DFT results

Within r2SCAN+rVV10, a freestanding ZrO₂ membrane with (011) faces and 12 cation layers, derived from the polar oIII polymorph (Pca2_1) (P ∥ c, OH⁻(ads) on the P+ face and H⁺(ads) on the P− face, 1 of each per 38 Å² cell) (remark: not checked against measurements) is found to have a film-center polar displacement along the bulk polar direction divided by the bulk polar displacement of 104 %, a magnitude of the in-plane cation off-centering relative to the anions at the slab center of 0.207 Å and a relative cation–anion displacement at the centre of the film (positive for cations shifted towards the positive surface) of 0.220 Å.